We ran r²SCAN on an O atom (bonded to 1 Ga and 2 Zn; 3.97 Å from the defect) at an O vacancy holding one H (charge +1; as H on metal; the missing O was bonded to 2 Ga and 1 Zn; nearest metals Zn at 1.9 Å, Ga at 2.1 Å, Ga at 2.2 Å, Ga at 3.2 Å and Zn at 3.2 Å) in a-GaZnO (Ga:Zn = 1:1) (remark: such values missed their lab check; a learned potential made the glass) and found that its ¹⁷O NMR quadrupolar coupling parameter C_Q is 5.08 MHz and its η (EFG) is 0.32.
When an O atom (bonded to 2 In and 2 Zn at 2.00 to 2.20 Å) in InGaZnO4 in the amorphous phase (non-defective cell, melt-quench realization 1) is calculated with HSE06 on r2SCAN geometries (remark: such values missed their lab check; a learned potential made the glass), the ¹⁷O NMR quadrupolar coupling parameter C_Q is -1.92 MHz.
When an O atom (bonded to 3 In and 1 Ga; 3.63 Å from the defect) at an O vacancy (charge 0; the missing O was bonded to 2 In and 1 Ga; nearest metals Ga at 1.6 Å, In at 2.0 Å, In at 2.6 Å, In at 2.9 Å and In at 3.7 Å) in a-InGaO (In:Ga = 3:1) is calculated with HSE06 on r2SCAN geometries (remark: such values missed their lab check; a learned potential made the glass), the ¹⁷O NMR quadrupolar coupling parameter C_Q is -2.40 MHz.
When an O atom (bonded to 3 In and 1 Zn; 3.81 Å from the defect) at an O vacancy holding one H (charge +1; as H on metal; the missing O was bonded to 1 In, 1 Ga and 1 Zn; nearest metals Ga at 1.6 Å, In at 2.1 Å, Zn at 2.4 Å, Zn at 3.2 Å and Zn at 3.3 Å) in a-InGaZnO (In:Ga:Zn = 1:1:2) is calculated with HSE06 on r2SCAN geometries (remark: such values missed their lab check; a learned potential made the glass), the ¹⁷O NMR quadrupolar coupling parameter C_Q is 2.95 MHz.
We ran LAK on r2SCAN geometries on an O atom (bonded to 3 Zn at 1.89 to 1.94 Å) in a-InGaZnO (In:Ga:Zn = 1:2:1) (non-defective cell, melt-quench realization 3) (remark: such values missed their lab check; a learned potential made the glass) and found that its ¹⁷O NMR quadrupolar coupling parameter C_Q is 3.10 MHz.
We ran LAK on r2SCAN geometries on an O atom (bonded to 4 In; 3.49 Å from the defect) at an O vacancy (charge +2; the missing O was bonded to 3 In and 1 Zn; nearest metals Zn at 1.9 Å, In at 2.3 Å, In at 2.4 Å, In at 2.6 Å and In at 3.4 Å) in a-InGaZnO (In:Ga:Zn = 3:1:2) (remark: such values missed their lab check; a learned potential made the glass; includes a lasting rearrangement of the glass) and found that its ¹⁷O NMR quadrupolar coupling parameter C_Q is -1.13 MHz.
When an O atom (bonded to 3 In at 2.04 to 2.23 Å) in a-InGaZnO (In:Ga:Zn = 10:1:1) (non-defective cell, melt-quench realization 3) is calculated with HSE06 on r2SCAN geometries (remark: such values missed their lab check; a learned potential made the glass), the ¹⁷O NMR quadrupolar coupling parameter C_Q is -3.53 MHz.
When an O atom (of a hydroxyl; neighbours Zn at 1.97 Å (which has 4 O), Ga at 2.07 Å (5 O), Ga at 2.11 Å (5 O); H at 0.978 Å; 0.98 Å from the defect) at an O vacancy holding two H (charge +2; as one H on metal and a hydroxyl; the missing O was bonded to 1 In and 3 Zn; nearest metals In at 2.0 Å, Zn at 2.1 Å, Zn at 2.3 Å, Zn at 2.8 Å and Zn at 3.1 Å) in amorphous In-Ga-Zn oxide (In:Ga:Zn = 3:1:1) is calculated with HSE06 on r2SCAN geometries (remark: such values missed their lab check; a learned potential made the glass), the ¹⁷O NMR quadrupolar coupling parameter C_Q is -6.00 MHz and the η (EFG) is 0.45.
When an O atom (bonded to 2 In, 1 Ga and 1 Zn; 3.55 Å from the defect) at interstitial H (charge +1; as a hydroxyl; nearest metals Ga at 2.3 Å, Ga at 2.3 Å, Zn at 2.7 Å, In at 2.8 Å and Zn at 3.0 Å) in a-InGaZnO (In:Ga:Zn = 2:1:2) is calculated with r²SCAN (remark: such values missed their lab check; a learned potential made the glass), the ¹⁷O NMR quadrupolar coupling parameter C_Q is 2.78 MHz and the η (EFG) is 0.68.
When an O atom (neighbours Zn at 1.94 Å (which has 4 O), In at 2.03 Å (5 O), Zn at 2.06 Å (4 O), Zn at 2.09 Å (6 O); 2.53 Å from the defect) at interstitial H (charge -1; as H on metal; nearest metals Zn at 1.7 Å, Zn at 1.7 Å, Zn at 2.9 Å, In at 2.9 Å and Zn at 3.1 Å) in a-InZnO (In:Zn = 1:3) is calculated with LAK on r2SCAN geometries (remark: such values missed their lab check; a learned potential made the glass; usually not the lowest form at this charge), the ¹⁷O NMR quadrupolar coupling parameter C_Q is -2.91 MHz and the η (EFG) is 0.74.
We ran r²SCAN on an O atom (bonded to 2 In and 1 Ga; 2.75 Å from the defect) at an O vacancy holding one H (charge -1; as H on metal; the missing O was bonded to 2 In and 1 Ga; nearest metals In at 1.4 Å, In at 1.8 Å, Ga at 2.3 Å, Zn at 3.4 Å and Zn at 3.4 Å) in a-InGaZnO (In:Ga:Zn = 1:3:2) (remark: such values missed their lab check; a learned potential made the glass; metals trap two of the electrons, and in HSE06 such forms are almost never as stable as charge +1) and found that its ¹⁷O NMR quadrupolar coupling parameter C_Q is 3.50 MHz and its η (EFG) is 0.89.
When an O atom (bonded to 2 In and 2 Zn; 2.65 Å from the defect) at interstitial H (charge -1; as H on metal; nearest metals Zn at 1.6 Å, Zn at 1.6 Å, In at 2.7 Å, Zn at 3.1 Å and Zn at 3.2 Å) in a-InGaZnO (In:Ga:Zn = 1:3:6) is calculated with LAK on r2SCAN geometries (remark: such values missed their lab check; a learned potential made the glass; usually not the lowest form at this charge; includes a lasting rearrangement of the glass), the ¹⁷O NMR quadrupolar coupling parameter C_Q is -2.47 MHz.
When an O atom (bonded to 2 Ga and 1 Zn; 3.31 Å from the defect) at an O vacancy holding one H (charge +1; as H on metal; the missing O was bonded to 3 Ga; nearest metals Ga at 1.8 Å, Ga at 2.0 Å, Ga at 2.3 Å, Ga at 3.3 Å and Zn at 3.4 Å) in amorphous Ga-Zn oxide (Ga:Zn = 2:1) is calculated with r²SCAN (remark: such values missed their lab check; a learned potential made the glass), the ¹⁷O NMR quadrupolar coupling parameter C_Q is 5.19 MHz and the η (EFG) is 0.43.
When an O atom (bonded to 2 In and 1 Ga; 3.47 Å from the defect) at an O vacancy (charge 0; the missing O was bonded to 2 In and 1 Ga; nearest metals In at 1.6 Å, In at 1.8 Å, Ga at 2.8 Å, In at 3.2 Å and In at 3.9 Å) in amorphous In-Ga-Zn oxide (In:Ga:Zn = 4:1:1) is calculated with LAK on r2SCAN geometries (remark: such values missed their lab check; a learned potential made the glass; includes a lasting rearrangement of the glass), the ¹⁷O NMR quadrupolar coupling parameter C_Q is 4.47 MHz.
When an O atom (bonded to 2 Ga and 1 Zn; 2.96 Å from the defect) at an O vacancy holding two H (charge +2; as one H on metal and a hydroxyl; the missing O was bonded to 1 In and 2 Ga; nearest metals Ga at 1.6 Å, Ga at 2.0 Å, In at 2.6 Å, Ga at 3.2 Å and Ga at 3.3 Å) in amorphous In-Ga-Zn oxide (In:Ga:Zn = 1:4:1) is calculated with r²SCAN (remark: such values missed their lab check; a learned potential made the glass), the ¹⁷O NMR quadrupolar coupling parameter C_Q is -4.66 MHz and the η (EFG) is 0.52.
When an O atom (bonded to 1 In, 1 Ga and 2 Zn at 1.84 to 2.33 Å) in a-InGaZnO (In:Ga:Zn = 2:1:1) (non-defective cell, melt-quench realization 2) is calculated with LAK on r2SCAN geometries (remark: such values missed their lab check; a learned potential made the glass; the sign means little, as η is near 1), the ¹⁷O NMR quadrupolar coupling parameter C_Q is 2.47 MHz.
When an O atom (bonded to 3 Zn; 2.62 Å from the defect) at an O vacancy holding one H (charge +1; as H on metal; the missing O was bonded to 2 In and 2 Zn; nearest metals Zn at 2.0 Å, In at 2.2 Å, Zn at 2.2 Å, In at 2.3 Å and Ga at 3.7 Å) in amorphous In-Ga-Zn oxide (In:Ga:Zn = 5:1:6) is calculated with LAK on r2SCAN geometries (remark: such values missed their lab check; a learned potential made the glass), the ¹⁷O NMR quadrupolar coupling parameter C_Q is -3.00 MHz.
We ran r²SCAN on an O atom (of a hydroxyl; neighbours In at 2.24 Å (which has 5 O), In at 2.31 Å (6 O), In at 2.44 Å (5 O); H at 0.972 Å; 0.97 Å from the defect) at interstitial H (charge -1; as a hydroxyl; nearest metals In at 2.6 Å, In at 2.7 Å, In at 2.7 Å, In at 3.2 Å and In at 3.2 Å) in amorphous In2O3 (remark: such values missed their lab check; a learned potential made the glass; it may ionize in a larger cell; metals trap two of the electrons, and in HSE06 such forms are almost never as stable as charge +1; includes a lasting rearrangement of the glass) and found that its ¹⁷O NMR quadrupolar coupling parameter C_Q is -6.32 MHz and its η (EFG) is 0.33.
We ran r²SCAN on an O atom (bonded to 1 Ga and 2 Zn at 1.83 to 1.98 Å) (the higher in coupling of 2 such) in a-GaZnO (Ga:Zn = 1:5) (non-defective cell, melt-quench realization 2) (remark: such values missed their lab check; a learned potential made the glass) and found that its ¹⁷O NMR quadrupolar coupling parameter C_Q is 4.03 MHz and its η (EFG) is 0.84.
When an O atom (bonded to 2 In and 2 Zn at 1.95 to 2.32 Å) in a-InGaZnO (In:Ga:Zn = 4:2:3) (non-defective cell, melt-quench realization 5) is calculated with r²SCAN (remark: such values missed their lab check; a learned potential made the glass), the ¹⁷O NMR quadrupolar coupling parameter C_Q is 1.88 MHz and the η (EFG) is 0.82.